First-principles data

| Crystal | Space group | Theory | Remark | Mixing energy relative to VAlO$_3$ and VGaO$_3$ in the R$\bar{3}$ structure [meV atom⁻¹] |
|---|---|---|---|---|
| V$_2$AlGaO$_6$ | #146 | vdW-DF2 | doubtful: it includes the strain energy of another functional's geometry | 3.054 |